Computed values

When a freestanding (112)-oriented tetragonal ZrO2 (P42/nmc) thin film with a thickness of 8 cation layers (indexed on a 3.6 × 3.6 × 5.2 Å cell, with 3 × (O replaced by 2 F) on each face per 37 Å² cell) is calculated with r2SCAN+rVV10 (remark: not checked against measurements; it may have no barrier to the lower form; only metastable), the mean cation Bader charge Q_B in cation layer 1 from the surface, averaged over the upper and lower faces is 2.76 e, the mean cation Bader charge Q_B in cation layer 2 from the surface, averaged over the upper and lower faces is 2.71 e, the mean cation Bader charge Q_B in cation layer 3 from the surface, averaged over the upper and lower faces is 2.70 e and the mean cation Bader charge Q_B in cation layer 4 from the surface, averaged over the upper and lower faces is 2.68 e.

We ran r2SCAN+rVV10 on an M-phase (P21/c) Hf0.5Zr0.5O2 (-101) film with 8 layers of metal ions and vacuum on both sides (Hf and Zr in alternate planes, at -3% biaxial strain, bare) (remark: not checked against measurements) and found that its mean cation Bader charge Q_B in cation layer 1 from the surface, averaged over the upper and lower faces is 2.60 e, its mean cation Bader charge Q_B in cation layer 2 from the surface, averaged over the upper and lower faces is 2.66 e, its mean cation Bader charge Q_B in cation layer 3 from the surface, averaged over the upper and lower faces is 2.65 e and its mean cation Bader charge Q_B in cation layer 4 from the surface, averaged over the upper and lower faces is 2.66 e.